DFT results

ScV$_2$B$_6$ (No. 194) was studied in HSEsol (remark: doubtful: it includes the strain energy of another functional's geometry), where its E − E(P6/mmm order, 50% unlike pairs) equals -8.504 meV/atom.